Simulation summary

Formula, Space group, Theory, Result
PdAsSe, P2_1/c, DFT (r2SCAN), reflectance (450 nm) 52 %; reflectance (550 nm) 48 %; reflectance (633 nm) 48 %; reflectance (650 nm) 47 %
Y4Fe2Ga5 intermetallic, P2/m, DFT (r2SCAN), field gradient Vzz (Fe) 4.72 ×10²¹ V/m²; field gradient's asymmetry (Fe) 0.23
Hf6NbRh5 intermetallic, Immm, DFT (r2SCAN), states at Fermi level with spin-orbit coupling 0.65 per eV per atom; cohesive energy with spin-orbit coupling 6.50 eV/atom
La6ZnIn, I4/mmm, DFT (r2SCAN), "electrons per atom (filled shells, In 5s) 1.2; band centre from the Fermi level (filled shells, In 5s) -5.47 eV; electrons per atom (filled shells, In 5p) 2.1; band centre from the Fermi level (filled shells, In 5p) -1.44 eV"
Ag4Zn3Al intermetallic, I4/mmm, DFT (r2SCAN), interband ε2 (3 eV) 9.7; interband ε2 (5 eV) 2.9
Pd3GaSb, P21/m, hybrid DFT (HSE06), calculated band gap with spin-orbit coupling 0.00 eV
CuV2F12 (copper vanadium fluoride), P-1, r2SCAN+U+rVV10, energy above hull 0.0 meV/atom; density 3.63 g/cm³
Mn(NH3)2Br2, C2/m, hybrid DFT (HSE06), calculated band gap 4.44 eV
cubic Rb2KCrF6, -, r2SCAN+U, other spins edge below the valence band top 2.36 eV; other spins edge above the conduction band bottom 0.77 eV
CsMgPuF6, Imma, DFT (r2SCAN), formation energy -3.76 eV/atom
NaGaGe2O6, C2/c, DFT (r2SCAN), elastic constant (C46) 14.6 GPa
Fe2Al intermetallic, P-3m1, DFT (r2SCAN), formation energy -0.23 eV/atom
Mn2Os(CN)6 (manganese hexacyanoosmate(II)), P-31m, r2SCAN shifted to the HSE06 gap, refractive index at 589 nm (across c) 2.00; refractive index at 589 nm (along c) 2.26
GeSeS, Pmm2, r2SCAN+rVV10, gap slope with pressure -63.4 meV/GPa; calculated gap slope with log volume 1.43 eV; calculated least direct gap slope with log volume 1.43 eV; hydrostatic bulk modulus 22.6 GPa
Mg2SCl2, P-3m1, r2SCAN+rVV10, mean Bader basin volume (Mg) 5.5 Å³; mean Bader basin volume (S) 28.9 Å³; mean Bader basin volume (Cl) 30.7 Å³
Pd5Au2Ga, I4/mmm, DFT (r2SCAN), states at the Fermi level 0.75 per eV per atom